Calculated properties

The nearest metal to an H on metal at interstitial H (charge -1) in low-density a-InGaZnO4 (ρ = 5.24 g/cm³) was studied in r2SCAN ΔSCF (remark: not checked against measurements; a learned potential made the glass; most sites probably have a lower form), where its 1σ spread of the Ga 2p core-level binding-energy shift over 10 sites where that atom is Ga equals 0.25 eV.